Calculated properties

At the r2SCAN+rVV10 level, initially clean rutile TiO<sub>2</sub>(110) with 7.8 adsorbed HCl molecules per nm² (1.15 nm² cell) (remark: a rebuilt layer, which a real surface needn't reach; sensitive to the slab's thickness) shows a valence-band maximum (VBM) of the upper half-slab on the absolute vacuum scale of -8.25 eV and a local LUMO energy in the slab's upper half (vacuum level as zero) of -6.36 eV.
According to DFT-r2SCAN, an O atom (bonded to 3 Ga; 3.50 Å from the defect) at an O vacancy holding one H (charge +1; as H on metal; the missing O was bonded to 4 Ga; nearest metals Ga at 1.8 Å, Ga at 2.1 Å, Ga at 2.2 Å, Ga at 2.3 Å and Ga at 3.4 Å) in non-crystalline Ga<sub>2</sub>O<sub>3</sub> (remark: not checked against measurements; a learned potential made the glass; without the cell's charged background, about 0.2 eV higher per unit of positive charge; with the core hole its sign may differ) has an initial-state oxygen 1s core-electron binding energy minus its mean value in the film without defects of 0.04 eV and an O 1s binding energy shift without final-state effects, relative to the same atom in the absence of the defect of 0.13 eV.
According to DFT-HSE06, B substituting for Si in zinc-blende SiC (3C polytype, charge 0, spin 1/2, about C3v symmetry, nucleus: Si with 4 C at 1.88 to 1.91 Å, 4.9 Å from the atom with the most spin, mean of 3 alike) (remark: the isotropic part lacks core polarization) has a ²⁹Si Fermi contact term of -4.41 MHz and a ²⁹Si anisotropic hyperfine parameter b (with A∥ = a + 2b) of -2.29 MHz.
At the DFT-r2SCAN level, an O vacancy near the interface in HfO<sub>2</sub>/SiO<sub>2</sub>/Si(001) (0.8 Å into the amorphous SiO2 from interface 3, the second interface of SiO2 with HfO2, total charge +1, reaction: H in the O vacancy → the vacancy + H on a nearby anion) (remark: one path at one site in one model; the products have a lower arrangement; not checked against measurements) shows an E<sub>TS</sub> − E<sub>FS</sub> of 0.31 eV and an energy difference between final and initial states, E<sub>f</sub> − E<sub>i</sub> of 1.66 eV.